Calculated properties

[r2SCAN+rVV10 shifted to the HSE06 gap] FrAuBr3 (I4/mmm, #139): index of refraction at 589 nm = 1.62